Calculations on Zn on C's site in 3C-SiC in F-43m with HSE06 yield a d_min(Zn–Si), q = 0 of 2.15 Å, an off-center distance of the Zn dopant, charge state 0 of 0.06 Å, a d_min(Zn–Si), q = -1 of 2.13 Å and an off-center distance of the Zn dopant, charge state -1 of 0.04 Å.
With HSE06, we obtain for Zn_i in C40 MoSi2 (remark: this charge state isn't settled) a d_min(Zn–Si), q = +2 of 2.14 Å and a d_min(Zn–Si), q = 0 of 2.14 Å.